Computed values

[r2SCAN+rVV10 and r2SCAN] rhombohedral BiInSe2 in R3m (remark: signs depend on the cell's orientation): piezo constant e15 = 0.58 C/m2, piezo constant e22 = -0.43 C/m2, piezo constant e31 = 0.68 C/m2, piezo constant e33 = 2.85 C/m2
[r2SCAN] orthorhombic Mg2N3V in Cmc21, at T = 300 K: lattice thermal conductivity along the a axis within a single 100 nm grain = 16 W/m-K, phonon thermal conductivity in the b direction inside one 100 nm grain = 18 W/m-K, c-axis κ_ph within one 100 nm crystallite = 23 W/m-K